Computed values

•N≡Ga3 dangling bond with the N replaced by S, near the interface of Si3N4 on polar-face GaN, 1.0 Å deep in GaN, interface 2, N-face (000-1) GaN/Si3N4 by HISS (remark: one site in one model; shallow levels aren't counted; the carrier is trapped on other atoms nearby) → q(E_F = E_VBM), GaN 2 e, charge state with the lowest formation energy for E_F at the CBM of GaN 0.00 e
Si_Ga substitutional defect near the SiO2/GaN interface, polar-face model, d = 3.3 Å from interface 1 into GaN, (0001) Ga-face of GaN abutting SiO2, NN: 4 N by r2SCAN (remark: one site in one model; shallow levels aren't counted) → q(E_F = E_VBM), GaN 1 e, charge state with the lowest formation energy for E_F at the CBM of GaN 0.00 e